Calculated properties

We ran r²SCAN on Pd3Pt3V in P63/m, no. 176 and found that its V–Pd nearest-neighbor distance is 2.70 Å and its Pd–Pt nearest-neighbor distance is 2.71 Å.
We ran r²SCAN on Rh12Si6Sr in R-3m, no. 166 and found that its N_4d(E_F) of Sr in states/(eV·Sr atom) is 0.17, its N_4d(E_F) of Rh in states/(eV·Rh atom) is 0.66 and its N_3p(E_F) of Si in states/(eV·Si atom) is 0.093.
When Ni5SbSc in P4/mmm, no. 123 is calculated with r²SCAN, the average Bader volume of Sc is 9.3 Å3, the average Bader volume of Ni is 13.5 Å3 and the average Bader volume of Sb is 19.9 Å3.
When CuLi2O4Pd in P2/m, no. 10 is calculated with HSE, the computed minimum vertical gap between the valence and conduction bands is 2.42 eV.
When Ag5Al2Mg in I4/mmm, no. 139 is calculated with r²SCAN, the L* value is 84, the CIELAB red-green coordinate a* is -1, the yellowness (b*) is 1 and the chroma C* is 2.
We ran r²SCAN on Al2Fe2Hf2IrRh in P-4m2, no. 115 and found that its cohesion energy calculated with SO coupling is 5.70 eV per atom.
When KGe3As3 in Pnma is calculated with r2SCAN+rVV10, the valence-band separation E_v1 − E_v2 is 0.16 eV.
When B2O6PuSr in R-3, no. 148 is calculated with r²SCAN, the VB effective density of states at 300 K is 1.1e+21 per cm³, the valence-band separation E_v1 − E_v2 within the VBM spin channel is 0.27 eV and the energy distance to the opposite-spin VBM is 1.17 eV.
When FeGe2MgO6 in P21/c, no. 14 is calculated with r2SCAN+U, the electron DOS mass m_de is 0.38 mₑ, the conduction band effective density of states N_c at 300 K is 6e+18 per cm³, the separation between the lowest conduction band and the next one of the same spin is 1.47 eV, the hole effective mass m_h* is 47 mₑ, the hole DOS mass m_dh is 17 mₑ and the VB effective density of states at 300 K is 1.7e+21 per cm³.
We ran r²SCAN on Ni2S3Sn in P-3m1, no. 164 and found that its N_3d(E_F) of Ni in states/(eV·Ni atom) is 0.38, its N_5s(E_F) of Sn in states/(eV·Sn atom) is 0.17, its N_5p(E_F) of Sn in states/(eV·Sn atom) is 0.15 and its N_3p(E_F) of S in states/(eV·S atom) is 0.19.
We ran r²SCAN on MgAu5Te in P4/mmm and found that its N_5d(E_F) of Au in states/(eV·Au atom) is 0.11, its N_5s(E_F) of Te in states/(eV·Te atom) is 0.012 and its N_5p(E_F) of Te in states/(eV·Te atom) is 0.97.
When Sc2CuIn8 in P4/mmm is calculated with r²SCAN, the E_form is -0.28 eV per atom.
We ran r2SCAN+U on H2MnO7P2 in C2/c, no. 15 and found that its second-order elastic constant C44 is 40.5 GPa, its second-order elastic constant C55 is 42.5 GPa, its second-order elastic constant C66 is 34.5 GPa, its second-order elastic constant C15 is -33.7 GPa, its second-order elastic constant C25 is -4.8 GPa and its second-order elastic constant C35 is -6.0 GPa.
When Li3MnO8P2 in C2/c, no. 15 is calculated with r2SCAN+U, the J_s is 0.34 T.
When Ba5Bi2Sn in Pnma, no. 62 is calculated with r2SCAN+rVV10, the distance to the convex hull is 9 meV atom⁻¹, the cohesive energy is 3.49 eV per atom, the volumetric mass density is 5.79 g/cm^3 and the ΔH_f (incl. SOC) is -1.024 eV per atom.
We ran r2SCAN+U on FeInO3 in R-3, no. 148 and found that its Fe–O nearest-neighbor distance is 1.99 Å and its In–O nearest-neighbor distance is 2.11 Å.